Q: What does r2SCAN+U+rVV10 give for TlCaCo2Cl8 (P-1)?
A: The mean electron effective mass is 14.00 electron masses.